DFT results

formula, functional, transition-state Si–Cl bond length for the bond being broken [Å], magnitude of the imaginary frequency at the transition state in the rigid-slab approximation [cm^-1], net Bader charge on the adsorbate in the activated complex [e], ΔZPE‡ (forward) [eV]
the reaction SiCl2OC(CH3)(CHC(CH3)(O))* → SiClOC(CH3)(CHC(CH3)(O))* + Cl* on Sc/Si-terminated ScSi(010) (axes c < a < b), rev-vdW-DF2, 3.03, 64, -2.17, 0.00